DFT results

MgMnSe2 (space group P-4m2) | PBE (remark: doubtful) | directionally averaged hole effective mass (harmonic mean): 1.365 m0
ordered W0.5Mo0.5Se0.75Te1.25 (space group No. 156), -2% uniaxial strain along [0001] | LDA | directionally averaged hole effective mass (harmonic mean): 1.665 m0
ordered InGa0.5Al0.5S3 (space group No. 146) | PBE+D3(BJ) | directionally averaged hole effective mass (harmonic mean): 0.678 m0
BeCd4Zn3Te8 (space group No. 6), +1% biaxial strain in the (100) plane | LDA | directionally averaged hole effective mass (harmonic mean): 0.226 m0 | strain energy per atom: 1.556 meV per atom | ⟨σ_∥⟩ (tension positive): 0.844 GPa
ordered GaSe0.25S0.75, two-dimensional crystal, +0.8% uniaxial strain in its plane, at right angles to a shortest lattice vector | r2SCAN (remark: doubtful) | directionally averaged hole effective mass (harmonic mean): 2.578 m0
ordered Ba0.5Sr0.5ZrO3 (space group No. 123) | BLYP (remark: doubtful) | directionally averaged hole effective mass (harmonic mean): 1.357 m0
TaNbO5 (space group No. 6), +2% uniaxial strain along [100] | rev-vdW-DF2 | directionally averaged hole effective mass (harmonic mean): 1.987 m0
Sn2BiTaO6 (space group No. 25) | LDA (remark: doubtful) | directionally averaged hole effective mass (harmonic mean): 1.437 m0